We ran DFT-r2SCAN on a Ga atom (bonded to 4 O; 3.12 Å from the defect) at interstitial H (charge -1; as H on metal; nearest metals Zn at 1.7 Å, Ga at 1.7 Å, Zn at 2.8 Å, Ga at 3.1 Å and Ga at 3.1 Å) in a-Ga-Zn-O (cation ratio Ga:Zn = 5:1) (remark: such values missed their lab check; a learned potential made the glass; usually not the lowest form at this charge; the sign means little, as η is near 1) and found that its ⁷¹Ga quadrupole coupling C_Q (eQV_zz/h) is 18.0 MHz and its EFG asymmetry parameter η is 0.97.